Crystal; Symmetry; observed; Functional; Shear modulus [GPa]; Young's modulus [GPa]
CdZn(CN2)2; I212121; -; r2SCAN+rVV10; 15; 41
4H-InSb; -; "InSb (F-43m): shear modulus 23 GPa (isotropic average); InSb (zincblende, F-43m): Young's modulus 61.9 GPa (isotropic polycrystal average)"; r2SCAN+rVV10; 22; 58
Na2Si2O5; P21/c; Na2Si2O5 (amorphous): shear modulus 22.9 GPa, Young's modulus 60.3 GPa; r2SCAN; 37; 88
TiNb4MoGa2; P-4m2; -; r2SCAN; 52; 142
Y3N2S; P-3m1; -; r2SCAN; 96; 233
Zn3InPTe3; R3m; -; r2SCAN; 27; 69
Ag2HgGeS4; I-42m; -; r2SCAN; 16; 44
BaAs; P-62m; -; r2SCAN+rVV10; 18; 47
ScS; P-6m2; -; r2SCAN; 61; 154
NiPSe; Pbcn; -; r2SCAN+rVV10; 47; 114
CsRbGeCl6; F-43m; -; r2SCAN+rVV10; 9; 23
Os3IrSi4; R3; -; r2SCAN; 36; 101
Nb3W; P4/mmm; -; r2SCAN; 32; 91
Ta9Ru7; Pm-3m; -; r2SCAN; 59; 164
CuPt2RhO6; C2/m; -; r2SCAN+U; 26; 72
SbAs; P63mc; -; r2SCAN+D4; 16; 41